Calculations on the elementary step CH3C(C)CHC(C)CH3* → CH3C(C)CH* + CH3CC* on Ru(0001) at an N precoverage of 3.9 nm⁻² (periodic surface cell of 1.02 square nanometres) with rev-vdW-DF2 (remark: the layer rearranges into a higher form than its reference, and a lower one may exist; the search may have missed a lower arrangement of the layer) yield a C-C distance in the transition state (breaking bond) of 2.10 Å, a magnitude of the transition state's imaginary frequency (rigid slab) of 381 cm-1, a net Bader charge on the adsorbate in the transition state of -1.05 e and a zero-point correction to the forward barrier of -0.11 eV.
With LAK + Landauer transport, we obtain for interstitial C at the asymmetric 48.9° grain boundary (1 -4 0)/(-10 -2 7) (Σ51) in bcc Mo (site ranked 104 of 123 from the most stable by a learned potential, 0.81 solute atoms per nm²) (remark: the same calculation in r2SCAN missed its lab check on pure metals' clean boundaries) a specific resistance added to the clean boundary's of -0.006 fΩ m², a specific resistance of 1.06 fΩ m², a mean electron reflection probability (incident from the (1 -4 0) grain) of 56.4 %, a mean electron reflection probability (incident from the (-10 -2 7) grain) of 54.3 % and a Landauer conductance per area of 0.5219 ×10¹⁵ S/m².
With r2SCAN-D4/SMD//B3LYP-D4, we obtain for the aqueous cleavage of the Si-N bond of SiF3-NHSiH3 (a cluster model of silicon nitride) by water (helped by HF) (3 further explicit waters, etchant at 1 mol/L, associative path) (remark: this method missed its lab check; no saddle was found, so a constrained structure stands in for it) a Gibbs energy of the third transition state relative to the separated reactants (Si-N breaks, 25 °C) of -5.0 kJ/mol.
With HSE06 on r2SCAN geometries, we obtain for an O atom (of a hydroxyl; neighbours In at 2.13 Å (which has 6 O), Zn at 2.29 Å (5 O), In at 2.35 Å (6 O); H at 1.002 Å; 1.0 Å from the defect) at interstitial H (charge -1; as a hydroxyl; nearest metals Ga at 2.4 Å, Zn at 2.6 Å, Ga at 2.6 Å, In at 2.7 Å and In at 2.9 Å) in a-InGaZnO4 obtained at a quenching rate of 3 K ps⁻¹ (remark: such values missed their lab check; a learned potential made the glass; metals trap two of the electrons, and in HSE06 such forms are almost never as stable as charge +1; includes a lasting rearrangement of the glass) a quadrupole coupling C_Q of ¹⁷O of -3.16 MHz and a field-gradient asymmetry η of 0.26.
Calculations on CH2CHCHCO* → CH2CHCH* + CO* on Ir(211) with rev-vdW-DF2 (remark: not checked against measurements) yield a reaction energy (each species adsorbed separately) of -1.11 eV.
With HSE06 (partly with r2SCAN force constants) + T-matrix and Boltzmann transport, we obtain for a H atom occupying a C lattice site in 4H-SiC (4H polytype, H displaced from the quasi-cubic C site, q = +1, without phonon-carrier scattering, orientation-averaged) (remark: the same calculation in r2SCAN missed its lab check on dopants that give free carriers; the defect's scattering is probably a little low; from a small supercell, whose images affect the defect strongly; rough, as an atom is too loosely held to be harmonic) a threshold defect concentration (lowering the lattice thermal conductivity at 300 K by 10%) of 1.2e+18 cm⁻³ and a threshold defect concentration (lowering the lattice thermal conductivity at 300 K by 50%) of 2.2e+19 cm⁻³.
With B2GP-PLYP-D3(BJ)//ωB97X-D3(BJ), we obtain for the gas-phase dissociative ionization e⁻ + Ta(tBu)Cl4 → TaCl4 + tBu⁺ + 2 e⁻ (remark: not checked against measurements) a thermochemical threshold energy at 0 K of 8.80 eV.
Calculations on the reaction [Ti(OH)4(H2O)2] + C4H6O5 ⇌ [Ti(C4H3O5)(OH)(H2O)2] + 3 H2O in aqueous solution (ligand, in any protonation state: L-malate) with ωB97M-V/SMD//B3LYP-D4 with 12 explicit outer waters plus a DLPNO-CCSD(T) correction found without them (remark: not checked against measurements, and ωB97M-V/SMD's mean absolute error on binding constants is 1.8 log units) yield a log10 of the equilibrium constant at 25 °C of 13.0.
With r2SCAN on r2SCAN+rVV10 geometries, we obtain for a surface Co atom (bonded to 7 Si, and to In of the adsorbate; 0.5 Å below the adsorbate-free surface's top heavy atom) beside intact adsorbed InCl3 on bare CoSi2(111), ending in a Si-Co-Si trilayer (coverage 0.91 per nm²) (remark: at best metastable, as a reacted form is lower) a Bader charge of Co (ground state) of -1.08 e and a Bader charge of Co (with the core hole, counting its charge) of -0.80 e.
Calculations on an O atom (bonded to 1 In, 1 Ga and 2 Zn; 3.39 Å from the defect) at an O vacancy holding one H (charge +1; as H on metal; the missing O was bonded to 2 Ga and 1 Zn; nearest metals Ga at 1.9 Å, Zn at 1.9 Å, Ga at 2.4 Å, Ga at 3.7 Å and Zn at 3.9 Å) in amorphous In-Ga-Zn oxide (In:Ga:Zn = 1:3:2) with r²SCAN (remark: such values missed their lab check; a learned potential made the glass) yield a quadrupole coupling C_Q of ¹⁷O of -1.62 MHz and a field-gradient asymmetry η of 0.79.
Calculations on 1/2[1-11](110) slip in MoSi2 (space group I4/mmm) (interlayer gap 2.20 Å at the cut, pre-compressed by 3% along the slip-plane normal, stress held constant and its work counted) with LDA on r2SCAN geometries (remark: not checked against measurements) yield a unstable stacking fault energy (also relaxed sideways) of 2250 mJ/m².
With r2SCAN+rVV10, we obtain for polar orthorhombic (Pca21) HfO2 with Ti on 6.25% of the cation sites (clamped to the polar phase's (111) plane at +2% biaxial strain, in its own lowest orientation, one quasi-random Hf30Ti2O64 cell) a mean Bader charge of Ti of 2.36 e, a mean Bader charge of Hf of 2.73 e and a mean Bader charge of O of -1.35 e.
With r2SCAN+rVV10, we obtain for wurtzite GaN with Y on 4.17% of the cation sites (stress-free, one quasi-random Ga46Y2N48 cell, uniform polarization reversal through the layered hexagonal structure) a spontaneous polarization (half the charge switched along c) of 131.3 μC/cm², a mean travel of the anions relative to the cations of 1.273 Å and an effective charge of an anion over its travel of -2.97 e.
Calculations on the removal of PH3 from gaseous SiH2(PH3) to leave SiH2 with B2GP-PLYP-D3(BJ)//ωB97X-D3(BJ) (remark: not checked against measurements) yield a bond dissociation energy at 0 K of 1.03 eV.
With GGA-PBEsol, we obtain for Sr-site co-substituted SrTiO3 perovskite (1 Bi + 1 Li, 4-f.u. cell) (lowest-energy ordering sampled, stress-free Pm structure, pseudocubic axes labeled so that a ≤ b ≤ c) (remark: not checked against measurements; omits the quantum motion that keeps real SrTiO3 non-polar; includes local shifts around the defects) a mean polar displacement of Ti along a of 0.073 Å, a mean polar displacement of Ti along b of 0.000 Å and a mean polar displacement of Ti along c of 0.214 Å.
With transition-state theory on HSE06-D3(BJ)//r2SCAN+rVV10, we obtain for the reaction O-H* + Ru(cymene)(chd) → O-Ru(cymene)(chd·H)* (Ru(cymene)(chd) = (1,3-cyclohexadiene)(p-cymene)ruthenium) on amorphous Al2O3 with 7.2 OH per nm² (1.11 nm² cell, gas at 10 Pa) (remark: r2SCAN+rVV10 missed its lab check on sticking probabilities; a lower path may exist; crowded by its periodic images; one patch of a glass that a learned potential made; the saddle may be that of another motion; the slab has a lower form) a log10 of the reverse rate constant in s⁻¹ (250 °C) of 11.1.